* B2 CoFe (Pm-3m), +1.5% biaxial strain in the (110) plane: LDA mL (most magnetic element) 0.053 μB, strain energy 6.362 meV atom⁻¹, average of the two in-plane principal stresses (tension taken as positive) 6.146 GPa
* SrCuTeO6 (P312): PBEsol electronic density of states near the Fermi level (within about 0.4 eV) 0.404 states/eV per atom, spin polarization near the Fermi level 37.94 %, highest spin moment of any atom 0.383 μB
* VSnNbS6 (Cm): vdW-DF-cx electronic density of states near the Fermi level (within about 0.2 eV) 0.462 states/eV per atom, spin polarization near the Fermi level 39.51 %, highest spin moment of any atom 1.318 μB
* BeCd3TeS3 (Amm2): r2SCAN effective mass of electrons 0.18 m_e